At the GGA-PBEsol level, Al<sub>6</sub>AsP<sub>5</sub> (#156) shows a density ρ of 2.598 g/cm^3, an average nearest-neighbor distance of 2.374 angstrom, an a of 3.893 angstrom, a unit-cell edge length c of 19.07 angstrom and an average Al-site bond length (4 nearest neighbors) of 2.384 angstrom. According to PET-MAD-S 1.6 (machine-learned potential), F<sub>4</sub>GaRb (#119) has an atomic volume of 17.4 Å³/atom. At the PBE+SOC level, HfSiC2 (P63mc) (+0.5% biaxial strain in the (10-10) plane) shows an atomic volume of 13.4 Å³/atom. According to r²SCAN, AgMnO<sub>4</sub>P (#2) has a magnetic moment per atom of 0.00 μ_B/atom.